Computed values

single gas-phase pair of neutral Ta and Ir atoms, zero of energy at infinitely separated atoms, lowest electronic state obtained by scalar-relativistic LDA (remark: not checked against measurements) → E<sub>int</sub> at R = 1 Å 272.7 eV
an isolated pair of neutral Sr and Sb atoms, lowest electronic state found, relative to the separate atoms by scalar-relativistic Hartree-Fock (remark: not checked against measurements) → E<sub>int</sub> at R = 0.7 Å 990.4 eV, E<sub>int</sub> at R = 0.8 Å 600.2 eV, E<sub>int</sub> at R = 0.9 Å 376.3 eV, E<sub>int</sub> at R = 1 Å 246.8 eV, E<sub>int</sub> at R = 1.1 Å 167.9 eV, E<sub>int</sub> at R = 1.2 Å 116.9 eV
single gas-phase pair of neutral N and Se atoms, zero of energy at infinitely separated atoms, lowest electronic state obtained by scalar-relativistic LDA (remark: not checked against measurements) → E<sub>int</sub> at R = 1.5 Å -4.813 eV
single gas-phase pair of neutral F and Xe atoms, zero of energy at infinitely separated atoms, lowest electronic state obtained by scalar-relativistic Hartree-Fock (remark: not checked against measurements) → E<sub>int</sub> at R = 1.1 Å 50.57 eV, E<sub>int</sub> at R = 1.2 Å 31.28 eV, E<sub>int</sub> at R = 1.3 Å 19.65 eV, E<sub>int</sub> at R = 1.4 Å 12.62 eV, E<sub>int</sub> at R = 1.5 Å 8.318 eV, E<sub>int</sub> at R = 1.6 Å 5.651 eV
single gas-phase pair of neutral Ag and Te atoms, zero of energy at infinitely separated atoms, lowest electronic state obtained by scalar-relativistic Hartree-Fock (remark: not checked against measurements) → E<sub>int</sub> at R = 0.8 Å 693.4 eV, E<sub>int</sub> at R = 0.9 Å 441.5 eV, E<sub>int</sub> at R = 1 Å 285.8 eV, E<sub>int</sub> at R = 1.1 Å 183.1 eV, E<sub>int</sub> at R = 1.2 Å 117.1 eV, E<sub>int</sub> at R = 1.3 Å 75.51 eV
single gas-phase pair of neutral O and Te atoms, zero of energy at infinitely separated atoms, lowest electronic state obtained by scalar-relativistic CCSD(T) (remark: not checked against measurements) → E<sub>int</sub> at R = 0.5 Å 849.3 eV, E<sub>int</sub> at R = 0.6 Å 478.5 eV, E<sub>int</sub> at R = 0.7 Å 284.6 eV, E<sub>int</sub> at R = 0.8 Å 177.9 eV, E<sub>int</sub> at R = 0.9 Å 113.8 eV, E<sub>int</sub> at R = 1 Å 69.18 eV
an isolated pair of neutral O and Ne atoms, lowest electronic state found, relative to the separate atoms by scalar-relativistic CCSD(T) (remark: not checked against measurements) → E<sub>int</sub> at R = 1.3 Å 4.906 eV, E<sub>int</sub> at R = 1.4 Å 3.887 eV, E<sub>int</sub> at R = 1.5 Å 3.262 eV, E<sub>int</sub> at R = 1.6 Å 2.138 eV, E<sub>int</sub> at R = 1.8 Å 0.904 eV, E<sub>int</sub> at R = 2 Å 0.369 eV
an isolated pair of neutral H and Lu atoms, lowest electronic state found, relative to the separate atoms by scalar-relativistic ωB97M-V (remark: not checked against measurements) → E<sub>int</sub> at R = 0.3 Å 484.3 eV, E<sub>int</sub> at R = 0.35 Å 330.2 eV, E<sub>int</sub> at R = 0.4 Å 233.6 eV, E<sub>int</sub> at R = 0.45 Å 169.2 eV, E<sub>int</sub> at R = 0.5 Å 124.5 eV, E<sub>int</sub> at R = 0.6 Å 69.83 eV
an isolated pair of neutral Xe and Au atoms, lowest electronic state found, relative to the separate atoms by scalar-relativistic MP2 (remark: not checked against measurements) → E<sub>int</sub> at R = 1.2 Å 148.0 eV, E<sub>int</sub> at R = 1.3 Å 95.94 eV, E<sub>int</sub> at R = 1.4 Å 62.67 eV, E<sub>int</sub> at R = 1.5 Å 41.09 eV, E<sub>int</sub> at R = 1.6 Å 26.93 eV, E<sub>int</sub> at R = 1.8 Å 11.35 eV
single gas-phase pair of neutral Ge and In atoms, zero of energy at infinitely separated atoms, lowest electronic state obtained by scalar-relativistic MP2 (remark: not checked against measurements) → E<sub>int</sub> at R = 2.4 Å -2.009 eV
single gas-phase pair of neutral O and Cl atoms, zero of energy at infinitely separated atoms, lowest electronic state obtained by scalar-relativistic PBE0 (remark: not checked against measurements) → E<sub>int</sub> at R = 0.1 Å 10137.0 eV, E<sub>int</sub> at R = 0.125 Å 7121.0 eV, E<sub>int</sub> at R = 0.15 Å 5264.8 eV, E<sub>int</sub> at R = 0.2 Å 3140.4 eV, E<sub>int</sub> at R = 0.25 Å 1989.4 eV, E<sub>int</sub> at R = 0.3 Å 1315.7 eV
single gas-phase pair of neutral B and C atoms, zero of energy at infinitely separated atoms, lowest electronic state obtained by scalar-relativistic Hartree-Fock (remark: not checked against measurements) → E<sub>int</sub> at R = 0.05 Å 6371.5 eV, E<sub>int</sub> at R = 0.07 Å 4102.8 eV, E<sub>int</sub> at R = 0.1 Å 2495.8 eV, E<sub>int</sub> at R = 0.125 Å 1788.0 eV, E<sub>int</sub> at R = 0.15 Å 1335.1 eV, E<sub>int</sub> at R = 0.2 Å 799.3 eV
single gas-phase pair of neutral Be and Ga atoms, zero of energy at infinitely separated atoms, lowest electronic state obtained by scalar-relativistic MP2 (remark: not checked against measurements) → E<sub>int</sub> at R = 0.8 Å 59.34 eV, E<sub>int</sub> at R = 0.9 Å 38.70 eV, E<sub>int</sub> at R = 1 Å 26.16 eV, E<sub>int</sub> at R = 1.1 Å 17.99 eV, E<sub>int</sub> at R = 1.2 Å 12.38 eV, E<sub>int</sub> at R = 1.3 Å 8.438 eV
single gas-phase pair of neutral Ga and Sb atoms, zero of energy at infinitely separated atoms, lowest electronic state obtained by scalar-relativistic r2SCAN (remark: not checked against measurements) → E<sub>int</sub> at R = 2.2 Å -1.134 eV, E<sub>int</sub> at R = 2.4 Å -1.678 eV
single gas-phase pair of neutral Xe and La atoms, zero of energy at infinitely separated atoms, lowest electronic state obtained by scalar-relativistic CCSD(T) (remark: not checked against measurements) → E<sub>int</sub> at R = 1.8 Å 25.83 eV, E<sub>int</sub> at R = 2 Å 13.48 eV, E<sub>int</sub> at R = 2.2 Å 7.050 eV, E<sub>int</sub> at R = 2.4 Å 3.690 eV, E<sub>int</sub> at R = 2.6 Å 1.838 eV, E<sub>int</sub> at R = 2.8 Å 0.893 eV
an isolated pair of neutral Ru and Xe atoms, lowest electronic state found, relative to the separate atoms by scalar-relativistic LDA (remark: not checked against measurements) → E<sub>int</sub> at R = 0.35 Å 8897.1 eV, E<sub>int</sub> at R = 0.4 Å 6142.1 eV, E<sub>int</sub> at R = 0.45 Å 4437.3 eV, E<sub>int</sub> at R = 0.5 Å 3298.2 eV, E<sub>int</sub> at R = 0.6 Å 1877.8 eV, E<sub>int</sub> at R = 0.7 Å 1083.9 eV
single gas-phase pair of neutral Mn and Cd atoms, zero of energy at infinitely separated atoms, lowest electronic state obtained by scalar-relativistic PBE0 (remark: not checked against measurements) → E<sub>int</sub> at R = 1.3 Å 43.73 eV, E<sub>int</sub> at R = 1.4 Å 30.13 eV, E<sub>int</sub> at R = 1.5 Å 20.58 eV, E<sub>int</sub> at R = 1.6 Å 14.04 eV, E<sub>int</sub> at R = 1.8 Å 6.695 eV, E<sub>int</sub> at R = 2 Å 3.325 eV
single gas-phase pair of neutral Ge and Cs atoms, zero of energy at infinitely separated atoms, lowest electronic state obtained by scalar-relativistic ωB97M-V (remark: not checked against measurements) → E<sub>int</sub> at R = 1.3 Å 64.65 eV, E<sub>int</sub> at R = 1.4 Å 44.84 eV, E<sub>int</sub> at R = 1.5 Å 31.07 eV, E<sub>int</sub> at R = 1.6 Å 21.48 eV, E<sub>int</sub> at R = 1.8 Å 10.14 eV, E<sub>int</sub> at R = 2 Å 4.592 eV
single gas-phase pair of neutral Ga and Os atoms, zero of energy at infinitely separated atoms, lowest electronic state obtained by scalar-relativistic r2SCAN (remark: not checked against measurements) → E<sub>int</sub> at R = 0.35 Å 8167.3 eV, E<sub>int</sub> at R = 0.4 Å 5543.1 eV, E<sub>int</sub> at R = 0.45 Å 3896.2 eV, E<sub>int</sub> at R = 0.5 Å 2800.3 eV, E<sub>int</sub> at R = 0.6 Å 1471.2 eV, E<sub>int</sub> at R = 0.7 Å 802.3 eV
single gas-phase pair of neutral B and Zr atoms, zero of energy at infinitely separated atoms, lowest electronic state obtained by scalar-relativistic CCSD(T) (remark: not checked against measurements) → E<sub>int</sub> at R = 0.4 Å 849.2 eV, E<sub>int</sub> at R = 0.45 Å 614.8 eV, E<sub>int</sub> at R = 0.5 Å 456.1 eV, E<sub>int</sub> at R = 0.6 Å 266.7 eV, E<sub>int</sub> at R = 0.7 Å 162.7 eV, E<sub>int</sub> at R = 0.8 Å 99.38 eV
single gas-phase pair of neutral P and Sn atoms, zero of energy at infinitely separated atoms, lowest electronic state obtained by scalar-relativistic PBE0 (remark: not checked against measurements) → E<sub>int</sub> at R = 2 Å -1.839 eV, E<sub>int</sub> at R = 2.2 Å -2.660 eV
single gas-phase pair of neutral Na and Ba atoms, zero of energy at infinitely separated atoms, lowest electronic state obtained by scalar-relativistic CCSD(T) (remark: not checked against measurements) → E<sub>int</sub> at R = 1.8 Å 8.755 eV, E<sub>int</sub> at R = 2.8 Å 0.852 eV, E<sub>int</sub> at R = 3 Å 0.422 eV, E<sub>int</sub> at R = 3.25 Å 0.083 eV, E<sub>int</sub> at R = 3.5 Å -0.100 eV
an isolated pair of neutral Cr and Pt atoms, lowest electronic state found, relative to the separate atoms by scalar-relativistic Hartree-Fock (remark: not checked against measurements; lacks spin-orbit coupling, which matters here) → E<sub>int</sub> at R = 1.6 Å 11.02 eV, E<sub>int</sub> at R = 1.8 Å 4.669 eV, E<sub>int</sub> at R = 2 Å 1.738 eV
single gas-phase pair of neutral Tc and Ag atoms, zero of energy at infinitely separated atoms, lowest electronic state obtained by scalar-relativistic PBE0 (remark: not checked against measurements) → E<sub>int</sub> at R = 1.4 Å 35.56 eV, E<sub>int</sub> at R = 1.5 Å 23.47 eV, E<sub>int</sub> at R = 1.6 Å 15.37 eV, E<sub>int</sub> at R = 1.8 Å 6.024 eV, E<sub>int</sub> at R = 2 Å 1.645 eV, E<sub>int</sub> at R = 2.2 Å -0.346 eV